First-principles data

HSE12 run on UWN4 [No. 123], ε_biax = +0.5% in the (001) plane finished: volume = 10.7 Å³ per atom
DFT (r2SCAN) run on Cd2TaN3 [C2/m], +1.6% uniaxial strain along [100] finished: volume = 12.7 Å³ per atom